- SnHgS2 (P-3m1): TASK theoretical smallest direct gap 1.062 eV